Compound  Symmetry  System  Functional  Result
ZnInAlS4  I-4  -  r2SCAN  lowest optical phonon frequency at Γ (imaginary shown as negative) 94.11 1/cm; mean κ_lat (T = 300 K) 10.15 W m⁻¹ K⁻¹; κ_lat ⊥ c at 300 K 9.797 W m⁻¹ K⁻¹; κ_l,avg (300 K, no isotope scattering) 10.35 W m⁻¹ K⁻¹
cubic Pd₃Cd  Pm-3m  -  vdW-DF3-opt1  lowest optical phonon frequency at Γ (imaginary shown as negative) 142.0 1/cm
Ta2Nb2Ru  I4/mmm  -  r2SCAN  lowest optical phonon frequency at Γ (imaginary shown as negative) 87.62 1/cm
monoclinic LiZnSO₄F  C2/c  -  PBEsol  lowest optical phonon frequency at Γ (imaginary shown as negative) -103.3 1/cm; orientationally averaged electronic relative permittivity ε_r,∞ 2.733; long-wavelength index of refraction (isotropic average) 1.653
Rb2NaLiSe2  P-4m2  -  SevenNet-l3i5 (machine-learned potential)  lowest optical phonon frequency at Γ (imaginary shown as negative) 55.22 1/cm
CsCo2P2  I4/mmm  -  r2SCAN  lowest optical phonon frequency at Γ (imaginary shown as negative) 73.12 1/cm
tetragonal La₂NiGa  P4/mmm  -  HSE06  lowest optical phonon frequency at Γ (imaginary shown as negative) 60.36 1/cm
trigonal HfVInC  P-3m1  -  PBEsol  lowest optical phonon frequency at Γ (imaginary shown as negative) 63.08 1/cm; ab-plane electron-phonon resistivity at 300 K 30.58 μΩ-cm; phonon-induced electrical resistivity in the c direction at 300 K 209.4 μΩ-cm; electron-phonon interaction constant lambda 0.654; conduction-electron mean free path at 300 K 5.717 nm
tetragonal ordered Ir₃Si₀.₅Ge₀.₅  I-42m  [001] axis strained uniaxially by +1.5%  r2SCAN  lowest optical phonon frequency at Γ (imaginary shown as negative) 58.87 1/cm
In2AlPAs2  P3m1  -  PET-MAD-S 1.6 (machine-learned potential)  lowest optical phonon frequency at Γ (imaginary shown as negative) 47.92 1/cm; mean κ_lat (T = 300 K) 23.52 W m⁻¹ K⁻¹; κ_lat ⊥ c at 300 K 26.36 W m⁻¹ K⁻¹; c-axis κ_lat at 300 K 17.85 W m⁻¹ K⁻¹; κ_l,avg (300 K, no isotope scattering) 23.58 W m⁻¹ K⁻¹
hexagonal ZrTa₂AlC₂  P6₃/mmc  -  PET-OMAD-S (machine-learned potential)  lowest optical phonon frequency at Γ (imaginary shown as negative) 52.64 1/cm
Mo2Pt2Se7Te  P3m1  -  rVV10  lowest optical phonon frequency at Γ (imaginary shown as negative) 14.03 1/cm
orthorhombic Y₂Ni₂In  Immm  -  PBEsol  lowest optical phonon frequency at Γ (imaginary shown as negative) 103.5 1/cm
monoclinic C₂H₆Zn  P2₁/c  at 1.5 GPa  rVV10  lowest optical phonon frequency at Γ (imaginary shown as negative) 64.50 1/cm
tetragonal Ag₄Li₂InGa  P4/mmm  -  PBEsol  lowest optical phonon frequency at Γ (imaginary shown as negative) 49.35 1/cm
monoclinic Au₃CuAg₂  C2/m  +3% [010] uniaxial strain, lateral dimensions fixed  EAM (force field)  lowest optical phonon frequency at Γ (imaginary shown as negative) 65.66 1/cm